Computed values

K-Cu-Bi compound K$_5$CuBi$_2$ (space group R-3m)
functional: DFT (PBEsol)
volume per atom: 37 Å^3/atom